Calculated properties

r2SCAN+rVV10 shifted to the HSE06 gap run on Rb2PaI5F in #107 finished: refractive index at long wavelengths = 1.79, electronic permittivity = 3.22, refractive index at 589 nm = 1.83, birefringence at long wavelengths = 0.028, birefringence at 589 nm = 0.028, Abbe number = 29
r2SCAN shifted to the HSE06 gap run on DyHoO2Te in #11 finished: refractive index at long wavelengths = 2.37, electronic permittivity = 5.61, refractive index at 589 nm = 2.50, birefringence at long wavelengths = 0.135, birefringence at 589 nm = 0.181, Abbe number = 14
r2SCAN shifted to the HSE06 gap run on Rb2AgCdF6 in I4/mmm finished: refractive index at long wavelengths = 1.67, electronic permittivity = 2.80, refractive index at 589 nm = 1.82, birefringence at long wavelengths = 0.172, birefringence at 589 nm = 0.285, onset of direct absorption at 1 per μm = 2.46 eV
r2SCAN shifted to the HSE06 gap run on Li5Nb6O18 in #1 finished: refractive index at long wavelengths = 2.19, electronic permittivity = 4.81, refractive index at 589 nm = 2.32, birefringence at long wavelengths = 0.091, birefringence at 589 nm = 0.148, onset of direct absorption at 1 per μm = 2.40 eV
r2SCAN+U shifted to the HSE06 gap run on ordered Ba0.25Sr0.75CoO3 in #1 finished: refractive index at long wavelengths = 2.33, electronic permittivity = 5.41, refractive index at 589 nm = 2.50, birefringence at long wavelengths = 0.312, birefringence at 589 nm = 0.381, Abbe number = 9.1
r2SCAN+rVV10 shifted to the HSE06 gap run on C6H10CdCl4N2 in #14 finished: refractive index at long wavelengths = 1.77, electronic permittivity = 3.13, refractive index at 589 nm = 1.80, birefringence at long wavelengths = 0.073, birefringence at 589 nm = 0.081, Abbe number = 31
r2SCAN+rVV10 shifted to the HSE06 gap run on C26H19N3O6 in C2 finished: refractive index at long wavelengths = 1.78, electronic permittivity = 3.17, refractive index at 589 nm = 1.84, birefringence at long wavelengths = 0.325, birefringence at 589 nm = 0.364, Abbe number = 19
r2SCAN+rVV10 shifted to the HSE06 gap run on C4H12N6O4S2 in #15 finished: refractive index at long wavelengths = 1.86, electronic permittivity = 3.48, refractive index at 589 nm = 1.98, birefringence at long wavelengths = 0.622, birefringence at 589 nm = 0.853, onset of direct absorption at 1 per μm = 3.17 eV
r2SCAN+rVV10 shifted to the HSE06 gap run on TlPaOBr4 in #12 finished: refractive index at long wavelengths = 2.05, electronic permittivity = 4.19, refractive index at 589 nm = 2.12, birefringence at long wavelengths = 0.132, birefringence at 589 nm = 0.162, Abbe number = 19
r2SCAN+rVV10 shifted to the HSE06 gap run on C10H17N3PbS2 in #2 finished: refractive index at long wavelengths = 1.99, electronic permittivity = 3.96, refractive index at 589 nm = 2.11, birefringence at long wavelengths = 0.211, birefringence at 589 nm = 0.315, Abbe number = 9.0
r2SCAN+rVV10 shifted to the HSE06 gap run on RbKAgP in #11 finished: refractive index at long wavelengths = 2.49, electronic permittivity = 6.22, refractive index at 589 nm = 3.05, birefringence at long wavelengths = 0.416, birefringence at 589 nm = 1.001, onset of direct absorption at 1 per μm = 2.15 eV
r2SCAN+rVV10 shifted to the HSE06 gap run on cubic antiperovskite Sr3BiN finished: refractive index at long wavelengths = 2.93, electronic permittivity = 8.60, refractive index at 589 nm = 3.57, onset of direct absorption at 1 per μm = 0.97 eV, calculated onset above band gap = 0.05 eV, onset of direct absorption at 10 per μm = 2.06 eV
r2SCAN shifted to the HSE06 gap run on CuGaTeS in #9 finished: refractive index at long wavelengths = 2.93, electronic permittivity = 8.58, refractive index at 589 nm = 3.43, birefringence at long wavelengths = 0.019, birefringence at 589 nm = 0.153, onset of direct absorption at 1 per μm = 1.79 eV
r2SCAN+U shifted to the HSE06 gap run on Zn2FeV3O11 in P-1 finished: refractive index at long wavelengths = 2.17, electronic permittivity = 4.69, refractive index at 589 nm = 2.26, birefringence at long wavelengths = 0.074, birefringence at 589 nm = 0.080, Abbe number = 17
r2SCAN shifted to the HSE06 gap run on Sm3WO6(BO3) in #173 finished: refractive index at long wavelengths = 2.02, electronic permittivity = 4.06, refractive index at 589 nm = 2.06, birefringence at long wavelengths = 0.035, birefringence at 589 nm = 0.040, Abbe number = 36
r2SCAN shifted to the HSE06 gap run on KTb(CO3)2 in C2/c finished: refractive index at long wavelengths = 1.64, electronic permittivity = 2.68, refractive index at 589 nm = 1.65, birefringence at long wavelengths = 0.123, birefringence at 589 nm = 0.129, Abbe number = 61
r2SCAN shifted to the HSE06 gap run on Sr2PtO4 in #142 finished: refractive index at long wavelengths = 2.37, electronic permittivity = 5.60, refractive index at 589 nm = 2.58, birefringence at long wavelengths = 0.196, birefringence at 589 nm = 0.365, onset of direct absorption at 1 per μm = 2.92 eV
r2SCAN+rVV10 shifted to the HSE06 gap run on TbTmS2Br2 in #25 finished: refractive index at long wavelengths = 2.12, electronic permittivity = 4.50, refractive index at 589 nm = 2.20, birefringence at long wavelengths = 0.115, birefringence at 589 nm = 0.151, Abbe number = 18
r2SCAN shifted to the HSE06 gap run on ε-VO(PO4) in Cc finished: refractive index at long wavelengths = 2.05, electronic permittivity = 4.20, refractive index at 589 nm = 2.15, birefringence at long wavelengths = 0.072, birefringence at 589 nm = 0.069, Abbe number = 14
r2SCAN+U shifted to the HSE06 gap run on CeFeF6 in #225 finished: refractive index at long wavelengths = 1.40, electronic permittivity = 1.96, refractive index at 589 nm = 1.41, onset of direct absorption at 1 per μm = 7.23 eV, calculated onset above band gap = 5.12 eV, onset of direct absorption at 10 per μm = 7.49 eV
r2SCAN+U+rVV10 shifted to the HSE06 gap run on Sr2CrCl6 in #14 finished: refractive index at long wavelengths = 1.74, electronic permittivity = 3.04, refractive index at 589 nm = 1.77, birefringence at long wavelengths = 0.019, birefringence at 589 nm = 0.021, Abbe number = 46
r2SCAN shifted to the HSE06 gap run on Pb2O3 in #14 finished: refractive index at long wavelengths = 2.46, electronic permittivity = 6.04, refractive index at 589 nm = 2.73, birefringence at long wavelengths = 0.056, birefringence at 589 nm = 0.070, onset of direct absorption at 1 per μm = 2.22 eV
r2SCAN+rVV10 shifted to the HSE06 gap run on V2O5 in C2/m finished: refractive index at long wavelengths = 2.27, electronic permittivity = 5.17, refractive index at 589 nm = 2.38, birefringence at long wavelengths = 0.162, birefringence at 589 nm = 0.168, Abbe number = 15 [experiment: V2O5 (Pmmn): refractive index = 2.42, electronic permittivity = 4]
r2SCAN+rVV10 shifted to the HSE06 gap run on CsPmMgTe3 in #11 finished: refractive index at long wavelengths = 2.37, electronic permittivity = 5.62, refractive index at 589 nm = 2.62, birefringence at long wavelengths = 0.136, birefringence at 589 nm = 0.251, onset of direct absorption at 1 per μm = 2.64 eV